Simulation summary

compound, space group, system, method, remark, result
amorphous InGaZnO4 of low density (5.53 g/cm³), -, "O atom (bonded to 1 In and 2 Ga; 3.05 Å from the defect) at an O vacancy holding two H (charge 0; as two H on metals; the missing O was bonded to 1 In and 2 Ga; nearest metals Ga at 1.6 Å, In at 2.2 Å, Ga at 2.5 Å, Zn at 2.9 Å and Ga at 3.6 Å)", r²SCAN, not checked against measurements; a learned potential made the glass; with the core hole its sign may differ, initial-state O 1s core-level binding energy shift relative to the O average in the defect-free film 0.19 eV; change in the atom's initial-state O 1s binding energy on introducing the defect 0.12 eV
a-Al2O3 with OH coverage of 7.2 nm⁻², -, "C atom (bonded to O and 3 C) of intact adsorbed tBuOH, coverage 0.90 per nm²", HSE06 ΔSCF on r²SCAN+rVV10 geometries, "one small patch, and a learned potential made the glass; the surface is metastable, as it has a lower form", C 1s XPS binding energy referred to the vacuum level of the surface before adsorption and calibrated to a single measured peak 292.96 eV
B at the Σ9 (114)[1-10] symmetric tilt grain boundary in fcc Ir, -, one solute atom per 1.25 nm², r²SCAN, only its sign was checked against measurements; the parted cell's thin grains changed as it relaxed, "Δ(2γ_int) per solute atom in the Rice-Wang model, solute at its most stable site on either fracture surface (negative = embrittling) -0.71 eV; Δ(2γ_int), solute at its most stable site on either fracture surface -0.09 J/m^2"
LuSi (lutetium monosilicide), Cmcm, 0.2 at.% excess Lu, RPBE + transition-state theory with r²SCAN vibrations, the same calculation in r2SCAN missed its lab check on diffusion in compounds; a lower path may exist, "activation energy for net-transport (non-tracer) diffusion of whole formula units along the a axis at 300 °C 4.06 eV; log10[Df.u. (cm² s⁻¹)] for net mass transport, not tracer diffusion, at 100 °C, ∥ a -56.3; log10[Df.u. (cm² s⁻¹)] for net mass transport, not tracer diffusion, at 300 °C, ∥ a -37.1; log10[Df.u. (cm² s⁻¹)] for net mass transport, not tracer diffusion, at 400 °C, ∥ a -31.8"
dissociation of gaseous TaCl4(OSiH3) into TaCl4 and SiH3O, -, -, PBE0-D3(BJ)//ωB97X-D3(BJ), not checked against measurements, BDE at 0 K 4.61 eV
gas-phase reaction Si(NMe2)3 → Si(NMe2)2 + NMe2, -, -, a collision-limit estimate on ωB97M(2)//PBE0-D3(BJ), not checked against measurements, "upper-bound log10 k(p→∞) at 200 °C, with k in s⁻¹ -2.4; upper-bound log10 k(p→∞) at 300 °C, with k in s⁻¹ 1.3; upper-bound log10 k(p→∞) at 400 °C, with k in s⁻¹ 3.9"
single gas-phase pair of neutral F and K atoms, -, "lowest electronic state found, positive if the K end is positive", scalar-relativistic r²SCAN, -, electric dipole moment at an internuclear distance of 0.4 Å -1.03 D; electric dipole moment at an internuclear distance of 0.45 Å 0.70 D; electric dipole moment at an internuclear distance of 0.5 Å 0.70 D; electric dipole moment at an internuclear distance of 0.6 Å 0.72 D; electric dipole moment at an internuclear distance of 0.7 Å -0.30 D; electric dipole moment at an internuclear distance of 0.8 Å -0.52 D
α-cristobalite SiO2(101) surface with 4.9 single silanol groups per nm², -, "N atom (in C6H18HfN3; bonded to 2 H and Hf; accepting an H bond from O) of the adsorbed product of the step O-Hf(NEtMe)3* + NH3 → O-Hf(NH2)(NEtMe)2* + HNEtMe (earlier: Hf(NEtMe)4 binds at O-H and loses NEtMe as HNEtMe), coverage 0.61 per nm²", r²SCAN ΔSCF on r²SCAN+rVV10 geometries, not checked against measurements; the product may have lower forms, "nitrogen 1s core-electron binding energy shift (ΔCEBE) from N bonded to 3 H in gaseous NH3 -2.08 eV; N 1s initial-state shift vs. N bound to 3 H in NH3(g) 0.16 eV; N 1s core-level shift minus its initial-state part, relative to N bonded to 3 H in gas-phase NH3 -2.24 eV"